Within GFN1-xTB (tight binding), ordered W₀.₅Mo₀.₅S₁.₅Se₀.₅ (P3m1) (ε_[0001] = -1.5%, uniaxial) (remark: doubtful: it relaxed to a cell whose proportions differ from the given one's by over 8%) is found to have a V/N of 17.5 Å3/atom.
Within LAK, ordered W₀.₅Mo₀.₅ (Cmmm) (ε_[001] = +1.5%, uniaxial) is found to have a V/N of 16.4 Å3/atom.
Within MACE-MPA-0 (machine-learned potential), Li2SbNbO6 (R-3) is found to have a V/N of 11.0 Å3/atom.
Within PET-OMAD-S (machine-learned potential), ordered Si₀.₅Ge₀.₅ (P3m1) is found to have a V/N of 21.2 Å3/atom.
ordered Ge₀.₂₅Si₀.₇₅ (Pm) was studied in rev-vdW-DF2, where its V/N equals 21.1 Å3/atom.
Within SevenNet-l3i5+D3(BJ) (machine-learned potential), In4Ga3As7 (R3m) (-3% biaxial strain in the (0001) plane) is found to have a V/N of 25.2 Å3/atom.
Within PET-MAD-S 1.6 (machine-learned potential), Au1 Cl3 Cs1 Cu1 (Ama2) (ε_[100] = -0.8%, uniaxial) is found to have a V/N of 28.7 Å3/atom.
Ni3 Ru1 Si4 (Pm) (biaxially strained by +0.5% in the (001) plane) was studied in GGA-PBE, where its V/N equals 12.7 Å3/atom.